Computed values

HSE predicts that Bi_Si in monoclinic Cu2S3Si (substitution level 1/6) (remark: doubtful: it includes the strain energy of another functional's geometry) has a ΔE_sub of 2.59 eV.
GGA-PBEsol gives Mo substituting for Ga in chalcopyrite AgGaS2 in I-42d (1 in 10) a ΔE_sub of 2.21 eV.
GGA-PBEsol gives Au_Pd in cubic NiPd2Zn in Fm-3m (substitution level 1/16) a ΔE_sub of 0.25 eV.
r²SCAN gives W_Ta in tetragonal Pt2RuTa in P4/mmm (substitution level 1/8) a ΔE_sub of 1.96 eV.